First-principles data

Task: estimate the r2SCAN+rVV10 result for the tetragonal KGaSe$_2$(112) surface (No. 119).
Answer: surface formation energy 0.49 J m-2

Q: What does r2SCAN give for orthorhombic Ta$_3$B$_2$C (No. 65)?
A: The density ρ is 14.00 g/cm³, the E$_{compound}$ − E$_{competing}$ phases is 97 meV/atom and the density of states at the Fermi level is 0.43 per eV per atom.

Task: estimate the r2SCAN result for monoclinic Zr$_6$NbN$_8$ (No. 8).
Answer: density ρ 6.69 g/cm³, E$_{compound}$ − E$_{competing}$ phases 18 meV/atom, cohesive energy 7.05 eV atom⁻¹ and density of states at the Fermi level 0.24 per eV per atom

Task: estimate the Boltzmann equation in r2SCAN result for As3 B4 Cu1 S2 (I-4m2, no. 119) (temperature: 300).
Answer: average κ$_L$ at 300 K (BTE, r2SCAN) 25.07 W/m·K, κ$_{lat}$ along the lowest-conductivity axis (T = 300 K, r²SCAN) 10.77 W/m·K, r2SCAN anisotropy ratio (max/min) of the lattice thermal conductivity κ$_L$ at 300 K 3, mean relative phonon linewidth at 300 K (r2SCAN) 0.8 % and wave-like tunneling fraction of the lattice thermal conductivity at 300 K from the Boltzmann transport equation with r2SCAN 0.80 %

Task: estimate the r2SCAN result for tetragonal Ag$_2$BeSnS$_4$ (No. 121).
Answer: incompressibility 66 GPa

Task: estimate the r2SCAN result for the (100) facet of triclinic Ti$_5$O$_9$(SO$_4$) (No. 2).
Answer: surface formation energy 0.04 J m-2

Q: What does r2SCAN give for Ga6Al4O15 (C2/m)?
A: The ΔE$_f$ is -2.56 eV atom⁻¹.

Q: What does r2SCAN give for the tetragonal Li$_2$Zn$_3$GeP$_4$(111) surface (No. 121) (remark: may be polar)?
A: The surface formation energy is 0.78 J m-2.